Task: estimate the r2SCAN result for the (112̄0) WTi₂SiC₄ surface [P3m1] (8.1 Å thick).
Answer: surface energy 1.98 J/m2

Task: estimate the PBEsol result for Y₆Ag₄AlGa [I4/mmm].
Answer: bulk modulus 74 GPa

Task: estimate the LDA result for a Co dopant on a Fe site in FeB [Cmcm] (1 of 12 replaced).
Answer: density of states within about 0.4 eV of the Fermi level 0.730 states/eV per atom and spin polarisation near the Fermi level -48.65 %

Task: estimate the HSE06 result for the (010) CuBiS₂ surface [Fdd2] (9.7 Å thick) (remark: doubtful: the cells may differ in a second way, such as a distortion that only some of them made, so their differences needn't come from the stated change).
Answer: surface energy -0.01 J/m2

Q: What does PBEsol+SOC give for a Fe dopant on a Pt site (next to 12 Pt) in MgPt₇ [Fm3̄m] (14.3% Fe substitution)?
A: The density of states within about 0.4 eV of the Fermi level is 0.869 states/eV per atom, the net spin moment of the cell is 4.072 μB, the largest spin moment on one atom is 3.193 μB and the largest orbital moment on one atom, in size is 0.058 μB.

Q: What does HSE06 give for the (110) ZrAgZn₂ surface [Fm3̄m] (9.0 Å thick) (remark: doubtful: it includes the strain energy of another functional's geometry)?
A: The surface energy is 1.32 J/m2.

Q: What does r2SCAN give for a 2D sheet of ZnMoF₆ [C2/m] (1 monolayer)?
A: The ionization potential is 6.58 eV.

Task: estimate the OFR2 result for Al substituting for Zn in B2 YbZn [Pm-3m] (1 in 16) (remark: doubtful).
Answer: density of states within about 0.4 eV of the Fermi level 0.550 states/eV per atom

Q: What does LDA give for YPt₂Cu [I4/mmm]?
A: The density of states within about 0.2 eV of the Fermi level is 0.319 states/eV per atom and the mean Fermi velocity is 6.564 10⁵ m/s.

Task: estimate the MACE-MPA-0 (machine-learned potential) result for MgSc₂Mn [P4/mmm].
Answer: volume 20.3 Å³/atom

Task: estimate the r2SCAN result for Y4Pd3Ge [Pmm2].
Answer: lattice constant a 3.900 Å, lattice constant b 4.340 Å and lattice constant c 10.71 Å

Q: What does HISS give for Al₂Se₃ [I4₁md]?
A: The theoretical widest gap near the Fermi level is 3.912 eV and the theoretical gap between filled and empty levels is 3.912 eV.
Experiment gives Al2Se3 (defect wurtzite, P63mc) a band gap of 3.1 eV (300 K).

Q: What does MACE-MPA-0 (machine-learned potential) give for an As dopant on a Se site (site 3 of 3) in a sheet of In₄Se₃S (1 of 12 replaced)?
A: The substitution energy is 1.41 eV.

Task: estimate the HSE06 result for the (101̄0) D019 MoIr₃ surface (14.2 Å thick).
Answer: theoretical band gap 0.00 eV

Task: estimate the r2SCAN+rVV10 result for a neutral Mn-on-Pd antisite (site 1 of 5) in MgMnPd₁₄ [P4/mmm] (32-atom supercell).
Answer: density of states within about 0.4 eV of the Fermi level 0.912 states/eV per atom, spin polarisation near the Fermi level -14.13 %, net spin moment of the cell 18.34 μB and largest spin moment on one atom 4.286 μB

Q: What does r2SCAN give for the (010) Zr₃Zn₄In₂ surface [C2/m] (6.6 Å thick)?
A: The density of states within about 0.2 eV of the Fermi level is 0.896 states/eV per atom.